First-principles data

Li2AgBi in F-43m by r2SCAN meta-GGA => shear modulus 17.7 GPa, Young's modulus 46.8 GPa, Poisson ratio 0.32, density 7.01 g/cm³, hydrostatic bulk modulus 44.2 GPa, universal anisotropy index 9.8
KCu<sub>2</sub>MoBr<sub>8</sub> (potassium copper molybdenum bromide) in P-1 by r²SCAN+U+rVV10 => mean spins with what they induce (Cu) 1 μB, mean spins with what they induce (Mo) 3 μB
Tl<sub>3</sub>Mn<sub>2</sub>HfSe<sub>6</sub> (thallium manganese hafnium selenide) in C2/m by r²SCAN+rVV10 => plasma frequency 1.80 eV, rms Fermi velocity 3.12 ×10⁵ m/s, resistivity times mean free path 52.8 ×10⁻¹⁶ Ω m², lowest plasma frequency 1.41 eV, highest plasma frequency 2.20 eV, resistivity times mean free path along best axis 39.5 ×10⁻¹⁶ Ω m²
Ti-Al compound Ti<sub>17</sub>Al<sub>12</sub> in I-43m by r2SCAN meta-GGA => field gradient Vzz (Al) 1.36 ×10²¹ V/m², field gradient's asymmetry (Al) 0.28, quadrupole coupling size (Al) 4.83 MHz, highest NQR line (Al) 1.43 MHz
BiCmO3 in C2/m by r2SCAN meta-GGA => net moment 0.00 μB per formula unit
La<sub>3</sub>YTe<sub>6</sub> (lanthanum yttrium telluride) in Pnnm by r²SCAN + spin-orbit coupling => valence spin splitting 0.00 meV, valence spin splitting coefficient α 0.00 eV Å, conduction spin splitting 0.00 meV, conduction spin splitting coefficient α 0.00 eV Å
K<sub>2</sub>Fe(SO<sub>4</sub>)<sub>2</sub>·6H<sub>2</sub>O in P2<sub>1</sub>/c by r²SCAN+U shifted to the HSE06 gap => onset of direct absorption at 1 per μm 6.50 eV, theoretical onset above band gap 2.18 eV, onset of direct absorption at 10 per μm 8.16 eV, direct absorption at 589 nm 0.00 per μm, efficiency of an ideal solar cell 0.5 μm thick by direct absorption 0.0 %
CsNaUCl6 in P-31c by r²SCAN+U => site moments (U) 1.89 μB